Simulation summary

| compound | space group | system | method | DOS within ~0.2 eV of EF [states/eV per atom] |
|---|---|---|---|---|
| Sc₄ZrNi₅(101) slab | P4/mmm, tetragonal | slab thickness = 9.2 Å | HSE12s | 0.560 |